First-principles data

Crystal	Symmetry	Functional	Enthalpy of formation [eV/atom]
Nb4NiB	P4/mcc, #124	r²SCAN+rVV10	-0.3